Cd2HgSe2Te in Cm, no. 8 by r2SCAN+D3(BJ)-ATM => computed band gap 0.4 eV
Au2Al, (110) film, about 8 Å thick, with Mg for the outermost Al by r2SCAN => computed band gap 0.0 eV
sodium aurate (NaAuO2) in Cmcm, no. 63 by HISS => computed band gap 3.9 eV
Mg4Rh3Cu in I4/mmm, (100) surface, 6.6 Å film by HSE06 => computed band gap 0.0 eV
Mo4ReS8Se2 in Cm, no. 8 by HSE06+D3(BJ) => computed band gap 0.0 eV
HfTiVTa2C5 in Pm by optB88-vdW => computed band gap 0.0 eV
Ca2LaCu(110) slab in P4mm, no. 99, d_slab = 5.1 Å by PBEsol => computed band gap 0.0 eV
Ca2YGa6, (10-10)-oriented film, t_film ≈ 13 Å, surface ∥ parent {11-20}_hex, Sc replacing the outermost Ca by HSE12s+SOC => computed band gap 0.0 eV